Computed values

| crystal | symmetry | method | remark | result |
|---|---|---|---|---|
| Tl2TmNpSe4 | P2/m | r²SCAN+rVV10 | 4f levels left out | computed Eg^dir 1.02 eV |
| Ca2CrO4(IO3)2·H2O | P21/c | HSE06 | - | computed Eg^dir 4.26 eV; computed band-gap energy (incl. SOC) 4.26 eV; computed Eg^dir (with SOC) 4.26 eV |
| SrAs2O6 | P63/mcm | HSE06 | - | computed Eg^dir 5.84 eV; computed band-gap energy (incl. SOC) 5.57 eV |
| Fe5O(PO4)3 | P21/m | HSE06 | - | computed Eg^dir 1.67 eV |
| Mg2VNi3Sb3 | Cc | HSE06 | - | computed Eg^dir 0.58 eV; computed band-gap energy (incl. SOC) 0.58 eV; computed Eg^dir (with SOC) 0.58 eV |
| NiScGaO4 | Imma | HSE06 | - | computed Eg^dir 4.06 eV |
| BaPtS6 | P-1 | HSE06 | - | computed Eg^dir 2.41 eV; computed band-gap energy (incl. SOC) 2.29 eV; computed Eg^dir (with SOC) 2.40 eV |
| cubic K2Ca2(SO4)3 | - | HSE06 | - | computed Eg^dir 7.26 eV; computed band-gap energy (incl. SOC) 7.26 eV |